Simulation summary

glassy Si0.53B0.22Ca0.18Y0.07O1.02N0.437
functional: r²SCAN+rVV10
remark: a learned potential made the glass
mean bond length: 1.903 Å
formation energy: -2.433 eV/atom

glassy Si0.72Ca0.18B0.1O0.438N0.888
functional: r²SCAN+rVV10
remark: a learned potential made the glass
mean bond length: 1.907 Å
formation energy: -1.724 eV/atom